{"compound": "niobium subnitride", "space_group": "No. 162", "system": "interstitial Ni", "method": "DFT (r2SCAN)", "remark": "not checked against measurements", "solution energy of Ni relative to bulk Ni [eV]": 3.07}
{"compound": "TiSi2", "space_group": "Fddd", "system": "Ni on Ti's site", "method": "PBEsol on r²SCAN geometries", "remark": "not checked against measurements", "solution energy of Ni relative to bulk Ni and bulk Ti [eV]": 2.08}
{"compound": "hafnium(III) nitride", "space_group": "No. 225", "system": "Au at the N position", "method": "RPBE on r²SCAN geometries", "remark": "not checked against measurements", "Au impurity formation energy, referenced to bulk Au and N₂ [eV]": 7.02}
{"compound": "hafnium metal", "space_group": "No. 194", "system": "interstitial O, energetically preferred site, O with 6 neighboring Hf, referenced to O₂ gas", "method": "DFT (r2SCAN)", "remark": "this method missed its lab check on heats of solution", "solution energy without ZPE correction [eV]": -6.00, "dissolution energy including zero-point vibrational energy [eV]": -5.97}
{"compound": "glassy Ta₂O₅", "system": "one Ar atom, lowest-energy solute site in one amorphous cell, centred 2.82 Å from the nearest atom of the solute-free host, minimum solute–host separation r(Ar–O) = 2.92 Å", "method": "rev-vdW-DF2 on r²SCAN+rVV10 geometries", "remark": "not checked against measurements; a learned potential made the glass", "E_sol (vs. free gas, < 0 if bound) [eV]": 0.12}
{"compound": "amorphous carbon-doped silicon oxide (SiCOH) with a methyl/Si molar ratio of unity (represented by Si₂₂C₂₂O₃₃H₆₆)", "system": "one CH4 molecule, site of lowest insertion energy in one supercell, nearest atom of the unperturbed glass 2.07 Å from its center, tightest contact H–H 2.50 Å", "method": "r²SCAN on r²SCAN+rVV10 geometries", "remark": "not checked against measurements; the glass is a bond-switching model", "E_sol (vs. free gas, < 0 if bound) [eV]": -0.04}
{"compound": "non-crystalline SiO₂ with 1 mol of OH per 6 mol of Si (simulation cell Si₃₆O₇₅H₆)", "system": "one triplet O2 molecule, site of lowest insertion energy in one supercell, nearest atom of the unperturbed glass 3 Å from its center, tightest contact O–O 2.97 Å", "method": "r²SCAN on r²SCAN+rVV10 geometries", "remark": "not checked against measurements; the glass is a bond-switching model; the search can miss sites where the gas takes an electron or reacts", "E_sol (vs. free gas, < 0 if bound) [eV]": -0.09}
{"compound": "tantalum nitride (Ta₅N₆)", "space_group": "No. 193", "system": "interstitial Al", "method": "DFT (r2SCAN)", "remark": "not checked against measurements; the ideal crystal is unstable in this method", "solution energy of Al relative to bulk Al [eV]": 0.84}
{"compound": "an extra Ru atom in fluorosilicate glass (SiOF) with 7% F", "system": "charge +2, Fermi level at mid-gap, mean over cells' lowest sites", "method": "DD-PBE0 on r²SCAN geometries", "remark": "not checked against measurements; the glass is a bond-switching model", "E_sol (ref. free Ru atom) [eV]": -0.73}
{"compound": "divanadium nitride", "space_group": "No. 162", "system": "interstitial Co", "method": "DFT (r2SCAN)", "remark": "not checked against measurements", "solution energy of Co relative to bulk Co [eV]": 3.54}
{"compound": "tantalum(III) nitride", "space_group": "No. 189", "system": "Cl at a vacancy trap on the N sublattice, Cl coordinated by 5 Ta and 4 N, vacancy formation energy included, Cl from HCl releasing H₂, removed N referenced to elemental N", "method": "RPBE on rescaled r²SCAN geometries", "remark": "not checked against measurements", "solution energy without ZPE correction [eV]": 7.33, "dissolution energy with r2SCAN zero-point correction [eV]": 7.36}
{"compound": "vanadium(IV) carbide", "space_group": "No. 225", "system": "H at a vacancy trap on the C sublattice, H neighboring 6 V, incl. C vacancy formation, μ_H from H₂(g), μ_C from pure C", "method": "r²SCAN+rVV10 on rescaled r²SCAN geometries", "remark": "not checked against measurements; run without spin, though r2SCAN would give the crystal moments", "solution energy without ZPE correction [eV]": -0.63, "dissolution energy with r2SCAN zero-point correction [eV]": -0.63}
{"compound": "glassy HfSiO₄", "system": "one Ne atom, lowest-energy solute site in one amorphous cell, centred 2.74 Å from the nearest atom of the solute-free host, minimum solute–host separation r(Ne–O) = 2.75 Å", "method": "r²SCAN+rVV10", "remark": "not checked against measurements; a learned potential made the glass", "E_sol (vs. free gas, < 0 if bound) [eV]": -0.15, "zero-point energy correction to the solution energy [eV]": 0.02}
{"compound": "titanium(III) nitride", "space_group": "No. 225", "system": "Pd at the N position", "method": "RPBE on r²SCAN geometries", "remark": "not checked against measurements", "Pd impurity formation energy, referenced to bulk Pd and N₂ [eV]": 5.99}
{"compound": "Ti2N", "space_group": "P42/mnm", "system": "interstitial Mo", "method": "optB86b-vdW on r²SCAN geometries", "remark": "not checked against measurements; a lower, disordered structure isn't counted", "solution energy of Mo relative to bulk Mo [eV]": 5.67}
{"compound": "an extra Al atom in amorphous SiO2 of low density", "system": "charge +1, Fermi level at mid-gap, mean over cells' lowest sites", "method": "HSE06 on r²SCAN geometries", "remark": "not checked against measurements; the glass is a bond-switching model", "E_sol (ref. free Al atom) [eV]": -2.60}